Computed values

With r2SCAN+rVV10, we obtain for the (310) surface of Sr4LaBiTe4 [I4/m] a surface energy of 0.46 J/m2.
Calculations on the (110) facet of Hf$_2$Sb [I4/mmm] with PBEsol yield a surface energy of 1.51 J/m2.